| Compound | Symmetry | Case | Method | Result |
|---|---|---|---|---|
| In₃AlP₃Sb | Cm | Sb-site Te (Te_{Sb}), site fraction 1/4 | r2SCAN | length of lattice vector a 15.51 Å; unit cell dimension b 4.249 Å; c 7.321 Å; mean dopant–neighbour distance over the 4 closest atoms 2.812 Å; lattice volume change on a per-atom basis 0.821 % |
| NiSiP₂ | P3m1 | Si-site Ga (Ga_{Si}), site fraction 1/9 | r2SCAN | length of lattice vector a 3.481 Å; c 6.404 Å; mean dopant–neighbour distance over the 4 closest atoms 2.332 Å; lattice volume change on a per-atom basis 0.652 % |
| ZrSnS₂Se₂ | P3m1 | - | r²SCAN+D3(BJ) | length of lattice vector a 3.735 Å; c 12.08 Å |
| YRuZn2 | I4/mmm | Ga substituting for Zn, 1 in 16 | r2SCAN | length of lattice vector a 4.055 Å; c 8.171 Å; mean dopant–neighbour distance over the 12 closest atoms 2.870 Å; lattice volume change on a per-atom basis 0.280 % |